Computed values

At the SG4 level, a MgZn4Se4Te(010) slab in Imm2 (thickness t = 6.1 Å) shows an E_vac − E_VBM of 5.14 eV. According to OFR2, a Li-for-Nb substitution in C15 NbCo2 (1 in every 8 substituted) has a density of states within about 0.4 eV of the Fermi energy of 1.394 states/eV per atom and a spin polarization near E_F of -13.67 %. At the r²SCAN level, KRbReBr6 in F-43m (remark: not the ground state) shows a heat of formation of -1.35 eV atom⁻¹. At the HSE level, Rb2PdH4 in I4/mmm shows an electron effective mass of 0.88 m_0. At the MACE-MPA-0 (machine-learned potential) level, Ni5CuAu3 in Imm2 shows a v_t (polycrystal) of 2.056 km s⁻¹ and an elastic Debye temperature θ_D of 288.9 K. According to LDA (VWN), SbAsSSe2 in Cm (remark: doubtful: the gap is so narrow that the bands may be inverted) has an electron effective mass of 0.16 m_0. According to GGA-PBEsol, Co2RuNiCu3 in Fmm2 has a volume per atom of 11.2 Å3/atom. According to HSE03, Pt3Ni in R-3m has a calculated energy gap of 0.00 eV. According to HSE, a NbRh(001) slab in Pmma (thickness t = 14.4 Å) has a work function φ of 4.38 eV. According to r2SCAN+D4, a Bi-for-Te substitution (site 3 of 3) in Mg4Zn4S5Te3 in P3m1 (1 in every 9 substituted) has a substitution energy E_sub of 2.43 eV. At the HSE level, I substituting for Se in Pd5Se2 in P-1 (1 in 8) shows a density of states within about 0.4 eV of the Fermi energy of 0.420 states/eV per atom. According to HSE06+D3(BJ), an I-for-Br substitution in AuSe6Br2 in P-1 (1 in every 6 substituted) (remark: doubtful: the average over energy may be far from the value at the Fermi level itself, and can even change the other way) has a density of states within about 0.4 eV of the Fermi energy of 0.277 states/eV per atom. According to r2SCAN+rVV10, BaCuMnSe3 in Cmcm has a net spin moment of 0.67 Bohr magnetons per atom. At the r2SCAN+D3(BJ)-ATM level, Ag3GaBi3S8 in R-3m shows a density of states within about 0.4 eV of the Fermi energy of 0.259 states/eV per atom. At the SevenNet-0 (machine-learned potential) level, Ga3AlP2Sb2 in R3m shows a stiffness matrix element C44 of 12.54 GPa, a Voigt-Reuss-Hill Poisson ratio ν_VRH of 0.340, a Vickers hardness (empirical model) of 2.546 GPa, an aggregate compressional wave velocity V_P of 3.942 km s⁻¹, a v_t (polycrystal) of 1.940 km s⁻¹ and an elastic Debye temperature θ_D of 221.5 K. According to M11, NaAlSe2 in I-42d has a calculated maximum bandgap in the neighbourhood of the Fermi energy of 8.228 eV and a calculated energy separation between the highest filled and lowest empty states of 8.228 eV. At the HSE level, a VMoRu(110) slab in P4/nmm (thickness t = 8.5 Å) (remark: doubtful: it includes the strain energy of another functional's geometry) shows a specific surface energy of 2.88 J/m^2. Measurements on GaP (F-43m) find an ionisation energy of 5.86 eV. At the HSE06@PBE level, a wurtzite GaP(11-20) slab in P63mc (thickness t = 5.7 Å) shows an E_vac − E_VBM of 6.12 eV. At the LDA level, the (100) surface of HfZrCN in I-4m2 (6.9 Å film) (remark: doubtful) shows a density of states within about 0.2 eV of the Fermi energy of 0.275 states/eV per atom. At the PET-OMat-S+D3(BJ) (machine-learned potential) level, Li2CuPS4 in Aem2 shows a polycrystalline shear modulus in the Voigt-Reuss-Hill approximation of 19.32 GPa, an E_VRH of 51.62 GPa, a frequency of the highest optical mode at Γ in the computed cell of 535.1 cm-1, a Voigt-Reuss-Hill Poisson ratio ν_VRH of 0.336, an aggregate compressional wave velocity V_P of 5.328 km s⁻¹ and a v_t (polycrystal) of 2.648 km s⁻¹. At the r²SCAN level, TiV3Pd8 in C2/m shows a heat of formation of -0.37 eV atom⁻¹. According to GGA-PBEsol, the (110) surface of Bi2Pd in Fm-3m (9.5 Å film) has a work function φ of 4.23 eV. According to rVV10, NbWS3Se in P3m1 has a stiffness matrix element C33 of 62.41 GPa, a stiffness matrix element C44 of 8.50 GPa and a Voigt-Reuss-Hill Poisson ratio ν_VRH of 0.285. At the HSE level, a Li-for-Co substitution in Heusler MnCo2Si in Fm-3m (1 in every 16 substituted) shows a density of states within about 0.4 eV of the Fermi energy of 0.198 states/eV per atom, a spin polarization near E_F of 51.62 %, a net spin magnetic moment per cell of 42.05 μ_B and a maximum atom-resolved spin moment of 3.569 μ_B.